Computed values

crystal	system	functional	remark	result
Pca2_1 HfO<sub>2</sub>:Sn with 6.25% Sn on the cation sublattice and 1.56% uncompensated O vacancies on the O sublattice	no applied stress, random alloy modelled by one Hf<sub>30</sub>Sn<sub>2</sub>O<sub>63</sub> SQS, single-domain, axis convention: 1 the longest axis, 3 parallel to P on the fluorite-referenced branch	GGA-PBEsol	not checked against measurements	C<sub>11</sub> 355 GPa; C<sub>22</sub> 370 GPa; C<sub>33</sub> 368 GPa; C<sub>23</sub> 120 GPa; C<sub>13</sub> 102 GPa; C<sub>12</sub> 133 GPa
amorphous InGaZnO4	O atom (neighbours Zn at 1.90 Å (which has 3 O), Zn at 1.96 Å (4 O), In at 2.15 Å (6 O), In at 2.35 Å (6 O)), defect-free, quenched sample 8, 1 eV broadening, energy scale calibrated to ZnO's measured peak	r2SCAN with a full core hole	not checked against measurements; a learned potential made the glass	O K-edge absorption cross section at the 1st of 4 peaks 1.12 Mb; peak absorption cross section at the oxygen K edge (2nd peak out of 4) 0.75 Mb; O K-edge absorption cross section at the 3rd of 4 peaks 0.50 Mb; O K-edge absorption cross section at the 4th of 4 peaks 0.39 Mb
monoclinic ZrO<sub>2</sub>(-111) with a bridging hydroxyl coverage of 4.5 OH/nm²	reaction O-H* + O-HfCl3* → (O)2HfCl2* + HCl (later ligand exchange; following O-H* + HfCl4 → O-HfCl3* + HCl; the grafted Hf is bonded to two O and one OH of the surface), 1.33 nm² surface cell	RPBE//r2SCAN+rVV10	r2SCAN+rVV10 missed its lab check on barriers; the saddle may be that of another motion	activation energy barrier (E<sub>a</sub>) 1.53 eV; ΔE‡_rev (adsorbed products) 0.16 eV; energetic span δE, max(E<sub>j</sub> − E<sub>i</sub>) with state j after state i, desorption included 1.65 eV
wurtzite AlN alloyed with Gd at 33.3% of the cation sites	fully relaxed, one Al<sub>32</sub>Gd<sub>16</sub>N<sub>48</sub> SQS, uniform switching through the layered hexagonal (P6_3/mmc) structure	r²SCAN	-	spontaneous polarisation along c, taken as half the switched charge 108.0 μC/cm²